| Crystal | Symmetry | System | Theory | Remark | Result |
|---|---|---|---|---|---|
| La$_{2}$Y$_{3}$(11$\bar{2}$0) surface | R$\bar{3}$m | 3.6-Å-thick slab | r2SCAN | doubtful: the cells may differ in a second way, such as a distortion that only some of them made, so their differences needn't come from the stated change | work function 2.67 eV |
| MgZn$_{4}$O$_{5}$ | R3m | oxygen-site chlorine ($\mathrm{Cl_{O}}$) (site 2 of 5), 1 in every 20 substituted | MACE-MPA-0 (machine-learned potential) | - | ΔE$_{sub}$ 1.95 eV |
| Co$_{3}$Al$_{3}$Si | R$\bar{3}$m | neutral silicon antisite on the cobalt site ($\mathrm{Si_{Co}}$), supercell size: 28 atoms | PBEsol | - | density of electronic states g(E) within roughly 0.4 eV on either side of the Fermi level 0.552 states/eV per atom; spin polarization ratio near the Fermi energy -0.36 %; cell spin magnetic moment 0.821 μB; largest single-site spin moment (m$_{max}$) 0.132 μB |
| Mg$_{3}$La$_{2}$Zn$_{3}$(11$\bar{2}$0) surface | R3m | 12.5-Å-thick slab | HSE06 | - | calculated energy gap 0.00 eV |
| Ba$_{4}$PBiO(100) surface | I4mm | 5.1-Å-thick slab | r2SCAN+rVV10 | doubtful: it includes the strain energy of another functional's geometry | surface formation energy 0.49 J/m^2 |
| Sr$_{3}$Sc$_{2}$O$_{5}$Te | P4/mmm | - | rSCAN | - | formation enthalpy -3.25 eV/atom |
| Ra$_{2}$MgMoO$_{6}$ | Fm$\bar{3}$m | neutral molybdenum interstitial ($\mathrm{Mo_{i}}$), 30-atom cell, μ$_{i}$ = μ$_{i}$(pure element) | PBEsol | - | energy of formation 7.05 eV |
| Ca6Zn5Ga | Cmmm | (010) surface, 22.9 Å film | HISS | - | density of electronic states g(E) within roughly 0.2 eV on either side of the Fermi level 0.531 states/eV per atom |
| Ca$_{2}$LaZn$_{3}$ | P4/mmm | - | PBEsol | - | calculated energy gap 0.00 eV |
| TaCrGaC | P$\bar{6}$m2 | tantalum-site zirconium ($\mathrm{Zr_{Ta}}$), 1 in every 8 substituted | HSE06 | - | ΔE$_{sub}$ -0.35 eV |
| Nb$_{4}$O$_{5}$ | P4$_{2}$/nmc | niobium-site bismuth ($\mathrm{Bi_{Nb}}$), 1 in every 16 substituted | r2SCAN+SOC | doubtful: it includes the strain energy of another functional's geometry | ΔE$_{sub}$ 5.29 eV |
| DyAl3C3 | P63/mmc | neutral C vacancy (5-fold site), 42-atom cell, from the pure elements | PBEsol | - | energy of formation 1.92 eV |
| CaMgAgAu4 | I-4m2 | - | HSE06 | - | density of electronic states g(E) within roughly 0.4 eV on either side of the Fermi level 0.284 states/eV per atom; mixing enthalpy with respect to I$\bar{4}$m2 CaMgAg$_{5}$ and I$\bar{4}$m2 CaMgAu$_{5}$ -38.74 meV atom⁻¹ |
| NbCoCuIn | F-43m | - | r2SCAN+rVV10 | - | calculated energy gap 0.16 eV |
| La4Y4BiSb3 | I4mm | - | optB88-vdW | - | density of electronic states g(E) within roughly 0.4 eV on either side of the Fermi level 1.055 states/eV per atom |
| CoGeO$_{3}$(001) surface | C2/c | 4.9-Å-thick slab | HSE06 | - | magnetization M 0.60 μ_B/atom |
| Ba$_{5}$Sr$_{4}$Ca$_{4}$ | P$\bar{1}$ | neutral calcium vacancy ($\mathrm{V_{Ca}}$) (site 1 of 2), supercell size: 26 atoms | HISS | - | density of electronic states g(E) within roughly 0.4 eV on either side of the Fermi level 1.130 states/eV per atom |
| Cr$_{2}$C | I4/mcm | - | SevenNet-l3i5 (machine-learned potential) | - | cell volume per atom 9.0 Å³ per atom |
| NiSiGe | P4/mmm | - | HSE06 | - | density of electronic states g(E) within roughly 0.4 eV on either side of the Fermi level 0.245 states/eV per atom |
| In$_{6}$As$_{5}$Sb | P$\bar{4}$m2 | indium-site zinc ($\mathrm{Zn_{In}}$) (site 3 of 3), 16.7% Zn doping | LDA | - | calculated electronic gap between occupied and empty levels 0.000 eV |
| Cs$_{2}$NaLiTe$_{2}$ | P$\bar{4}$m2 | tellurium-site bromine ($\mathrm{Br_{Te}}$), 1 in every 8 substituted | PBEsol | - | ΔE$_{sub}$ 0.31 eV |
| TaMo$_{3}$CN$_{3}$ | P3m1 | - | rMS-RPBEl | - | density of electronic states g(E) within roughly 0.4 eV on either side of the Fermi level 0.327 states/eV per atom |
| SnZnSSe | P3m1 | sheet, 2 layers | r2SCAN+rVV10 | doubtful | CBM depth below vacuum 3.86 eV |
| Co$_{3}$PtNi$_{3}$(10$\bar{1}$0) surface | P6$_{3}$/m | 11.5-Å-thick slab | CHGNet 0.3.0 (machine-learned potential) | - | surface formation energy 1.67 J/m^2 |